We ran DFT-PBE on HfZrN2 (P-3m1, #164) and found that its near-Fermi-level density of states (DOS, window half-width ≈ 0.4 eV) is 0.252 states/eV per atom.
When orthorhombic dicobalt phosphide is calculated with revPBE (remark: doubtful), the near-Fermi-level density of states (DOS, window half-width ≈ 0.4 eV) is 0.913 states/eV per atom.
We ran DFT-PBE on RhCo3 (P-6m2) and found that its near-Fermi-level density of states (DOS, window half-width ≈ 0.4 eV) is 1.047 states/eV per atom, its spin polarisation near the Fermi level is -32.61 % and its largest local spin magnetic moment μ_spin is 1.825 μB.
When rock-salt aluminum arsenide is calculated with LAK (remark: doubtful), the near-Fermi-level density of states (DOS, window half-width ≈ 0.4 eV) is 0.281 states/eV per atom.
When Ba2SbVO6 (Pm, #6) is calculated with DFT-PBE, the near-Fermi-level density of states (DOS, window half-width ≈ 0.4 eV) is 0.151 states/eV per atom, the spin polarisation near the Fermi level is 63.11 % and the largest local spin magnetic moment μ_spin is 0.605 μB.
We ran r²SCAN+D3(BJ) on neutral interstitial H (H_i) in face-centered cubic gold (27-atom cell) (remark: doubtful) and found that its near-Fermi-level density of states (DOS, window half-width ≈ 0.4 eV) is 0.288 states/eV per atom.
When a neutral H interstitial in HfTh3Pd12 (P-3m1) (32-atom cell) is calculated with DFT-r2SCAN, the near-Fermi-level density of states (DOS, window half-width ≈ 0.4 eV) is 0.230 states/eV per atom.
When Zr3Ti3NiAl2 (Amm2, #38) is calculated with SCAN, the near-Fermi-level density of states (DOS, window half-width ≈ 0.4 eV) is 1.017 states/eV per atom.
When O-site B (BO) (4-fold site) in KNb4O5F (P4/mmm, #123) (20% B) is calculated with vdW-DF, the near-Fermi-level density of states (DOS, window half-width ≈ 0.4 eV) is 0.467 states/eV per atom.
We ran DFT-PBEsol on Ta substituting for Hf in C15 HfZn2 (Fd-3m) (12.5% Ta) (remark: doubtful) and found that its near-Fermi-level density of states (DOS, window half-width ≈ 0.4 eV) is 0.865 states/eV per atom.
When TiNb2TaO8 (Pm) is calculated with WC, the near-Fermi-level density of states (DOS, window half-width ≈ 0.4 eV) is 0.493 states/eV per atom.
When Ge substituting for Si (9-fold site) in BaMg4Si3 (P4/mmm) (16.7% Ge) is calculated with DFT-PBE, the near-Fermi-level density of states (DOS, window half-width ≈ 0.4 eV) is 0.173 states/eV per atom.
We ran DFT-PBEsol on a neutral Hf vacancy in a sheet of HfTaS2Te2 (36-atom cell) and found that its near-Fermi-level density of states (DOS, window half-width ≈ 0.4 eV) is 0.427 states/eV per atom.
When neutral interstitial H (H_i) in Ti5MoIr6 (Pm, #6) (24-atom cell) is calculated with DFT-PBEsol, the near-Fermi-level density of states (DOS, window half-width ≈ 0.4 eV) is 0.698 states/eV per atom.
When ZrAlN2 (P-3m1) is calculated with DFT-r2SCAN, the near-Fermi-level density of states (DOS, window half-width ≈ 0.4 eV) is 0.234 states/eV per atom.
When V substituting for Nb in TaNb2P3 (P-6m2) (1 in 8) is calculated with DFT-PBEsol, the near-Fermi-level density of states (DOS, window half-width ≈ 0.4 eV) is 0.293 states/eV per atom.
We ran DFT-PBEsol on B6N3AsP2 (Cm, #8) and found that its near-Fermi-level density of states (DOS, window half-width ≈ 0.4 eV) is 0.040 states/eV per atom.
When Ge-site Ga (GaGe) (site 1 of 2) in Ti2GeSi3 (P2, #3) (1 in 6) is calculated with DFT-PBEsol, the near-Fermi-level density of states (DOS, window half-width ≈ 0.4 eV) is 0.385 states/eV per atom.
We ran DFT-PBEsol on a neutral vacant N site (VN) in Zr3CN2 (P-3m1, #164) (24-atom cell) and found that its near-Fermi-level density of states (DOS, window half-width ≈ 0.4 eV) is 0.297 states/eV per atom.
When P-site Sb (SbP) in LiFeP (P4/nmm, #129) (12.5% Sb) is calculated with DFT-PBEsol, the near-Fermi-level density of states (DOS, window half-width ≈ 0.4 eV) is 0.530 states/eV per atom.
When Ni-site Zn (ZnNi) (10-fold site) in PtNi3Ge2Si2 (Amm2, #38) (1 in 12) is calculated with DFT-r2SCAN, the near-Fermi-level density of states (DOS, window half-width ≈ 0.4 eV) is 0.347 states/eV per atom.
We ran DFT-PBE on a neutral vacant Hf site (VHf) (site 2 of 3) in Hf5ZrN6 (C2/m, #12) (36-atom cell) and found that its near-Fermi-level density of states (DOS, window half-width ≈ 0.4 eV) is 0.267 states/eV per atom.
We ran DFT-PBEsol on neutral Ti on the Ta site (TiTa) in TiTaNbC3 (I4mm, #107) (30-atom cell) and found that its near-Fermi-level density of states (DOS, window half-width ≈ 0.4 eV) is 0.320 states/eV per atom.
When CrGe2SeS2 (Immm, #71) is calculated with DFT-PBEsol, the near-Fermi-level density of states (DOS, window half-width ≈ 0.4 eV) is 0.275 states/eV per atom, the spin polarisation near the Fermi level is 88.99 % and the largest local spin magnetic moment μ_spin is 3.510 μB.